Q: What does r2SCAN give for GdGa [Cmcm]?
A: The absorption cross section per unit volume of a small sphere in water from 400 to 700 nm is 17 μm²/μm³ and the absorption cross section per unit volume of a small sphere in water from 700 to 1350 nm is 6.9 μm²/μm³.

Q: What does r2SCAN+rVV10 give for La5CoSb2 [Pbam]?
A: The absorption cross section per unit volume of a small sphere in water from 400 to 700 nm is 16 μm²/μm³ and the absorption cross section per unit volume of a small sphere in water from 700 to 1350 nm is 7.8 μm²/μm³.

Q: What does r2SCAN+rVV10 give for La4IrPSe2 [P2/m]?
A: The absorption cross section per unit volume of a small sphere in water from 400 to 700 nm is 7.8 μm²/μm³ and the absorption cross section per unit volume of a small sphere in water from 700 to 1350 nm is 8.1 μm²/μm³.

Q: What does r2SCAN give for ZrVB2 [Amm2]?
A: The absorption cross section per unit volume of a small sphere in water from 400 to 700 nm is 12 μm²/μm³ and the absorption cross section per unit volume of a small sphere in water from 700 to 1350 nm is 4.1 μm²/μm³.

Task: estimate the r2SCAN+rVV10 result for Sr2Au2Sb [Immm].
Answer: absorption cross section per unit volume of a small sphere in water from 400 to 700 nm 18 μm²/μm³ and absorption cross section per unit volume of a small sphere in water from 700 to 1350 nm 7.0 μm²/μm³

Q: What does r2SCAN+rVV10 give for CaSnSb2 [I4/mcm]?
A: The absorption cross section per unit volume of a small sphere in water from 400 to 700 nm is 8.2 μm²/μm³ and the absorption cross section per unit volume of a small sphere in water from 700 to 1350 nm is 2.6 μm²/μm³.

Task: estimate the r2SCAN result for FeCo4Ni4 [I4/mmm].
Answer: absorption cross section per unit volume of a small sphere in water from 400 to 700 nm 13 μm²/μm³ and absorption cross section per unit volume of a small sphere in water from 700 to 1350 nm 3.9 μm²/μm³

Q: What does r2SCAN give for ZrNiBi [F-43m]?
A: The absorption cross section per unit volume of a small sphere in water from 400 to 700 nm is 8.0 μm²/μm³ and the absorption cross section per unit volume of a small sphere in water from 700 to 1350 nm is 7.0 μm²/μm³.

Task: estimate the r2SCAN result for YNiIr2Si2 [Imma].
Answer: absorption cross section per unit volume of a small sphere in water from 400 to 700 nm 14 μm²/μm³ and absorption cross section per unit volume of a small sphere in water from 700 to 1350 nm 5.2 μm²/μm³

Q: What does r2SCAN give for Mg8AgZn2 [Immm]?
A: The absorption cross section per unit volume of a small sphere in water from 400 to 700 nm is 7.1 μm²/μm³ and the absorption cross section per unit volume of a small sphere in water from 700 to 1350 nm is 2.9 μm²/μm³.

Task: estimate the r2SCAN result for ScZrGa4 [Imm2].
Answer: absorption cross section per unit volume of a small sphere in water from 400 to 700 nm 11 μm²/μm³ and absorption cross section per unit volume of a small sphere in water from 700 to 1350 nm 4.4 μm²/μm³

Q: What does r2SCAN give for Sr2AgO3 [Immm]?
A: The absorption cross section per unit volume of a small sphere in water from 400 to 700 nm is 4.8 μm²/μm³ and the absorption cross section per unit volume of a small sphere in water from 700 to 1350 nm is 18 μm²/μm³.